Calculated properties

[DFT-HSE06] InGaZnO4 quenched into the amorphous state at 3 K ps⁻¹, O vacancy (charge +1; the missing O was bonded to 1 In, 1 Ga and 1 Zn; nearest metals In at 1.8 Å, Ga at 2.2 Å, Zn at 2.2 Å, Zn at 2.8 Å and Ga at 3.0 Å) (remark: not checked against measurements; a learned potential made the glass; it may ionize in a larger cell): energy relative to the mean of the two neighbouring charge states (positive if this form is never stable) = 0.14 eV